DFT results

Compound & Space group & System & Theory & Result & lab value \\
\hline
Mn$_{5}$CuS$_{8}$ & I$\bar{4}$m2 & Ge substituting for Mn (4-fold site), on 1 of 10 sublattice sites & hybrid DFT (HSE06) & density of states within about 0.4 eV of the Fermi energy 0.029 states/eV per atom; near-E$_{F}$ spin polarization -96.08 %; total magnetization of the cell 11 μ_B; largest local spin magnetic moment μ$_{spin}$ 4.135 μ_B & - \\
Co$_{3}$Ru$_{3}$Ta$_{2}$ & P4mm & - & MVS & density of states within about 0.4 eV of the Fermi energy 1.125 states/eV per atom & - \\
PtLa$_{4}$ & I4/m & neutral La interstitial, supercell size: 25 atoms & hybrid DFT (HSE06) & density of states within about 0.4 eV of the Fermi energy 0.921 states/eV per atom & - \\
SnCuAu$_{2}$ & R3m & Pt substituting for Au (10-fold site), on 1 of 16 sublattice sites & SOGGA & density of states within about 0.4 eV of the Fermi energy 0.355 states/eV per atom & - \\
ZnLaAsN & P6$_{3}$mc & neutral N-on-As antisite defect, supercell size: 32 atoms & r²SCAN+SOC & density of states within about 0.4 eV of the Fermi energy 0.696 states/eV per atom & - \\
Hf$_{2}$S & P6$_{3}$/mmc & - & WC & density of states within about 0.4 eV of the Fermi energy 0.470 states/eV per atom & - \\
TiTa$_{2}$Sr$_{3}$O$_{9}$ & P$\bar{3}$m1 & - & DFT (LDA) & density of states within about 0.4 eV of the Fermi energy 0.224 states/eV per atom & - \\
Zr$_{4}$Se$_{3}$Te$_{5}$ & Pm & - & rev-vdW-DF2 & density of states within about 0.4 eV of the Fermi energy 0.303 states/eV per atom & - \\
D03 GaFe$_{3}$ & - & - & DFT (LDA) & density of states within about 0.4 eV of the Fermi energy 1.049 states/eV per atom; near-E$_{F}$ spin polarization -12.98 %; largest local spin magnetic moment μ$_{spin}$ 2.348 μ_B & ordered moment = 2.18 μB (for Fe, 298 K, site D) \\
Mo$_{2}$WTa$_{2}$ & Fmm2 & - & r²SCAN+SOC & density of states within about 0.4 eV of the Fermi energy 0.603 states/eV per atom & - \\
PtRh$_{2}$Nb & P4/mmm & Ti substituting for Nb, on 1 of 8 sublattice sites & hybrid DFT (HSE06) & density of states within about 0.4 eV of the Fermi energy 0.459 states/eV per atom & - \\
MoNbBa$_{2}$O$_{6}$ & Fm$\bar{3}$m & Ga substituting for Mo, on 1 of 4 sublattice sites & DFT-PBEsol & density of states within about 0.4 eV of the Fermi energy 0.266 states/eV per atom; near-E$_{F}$ spin polarization 12.03 %; total magnetization of the cell 4.948 μ_B; largest local spin magnetic moment μ$_{spin}$ 0.828 μ_B & - \\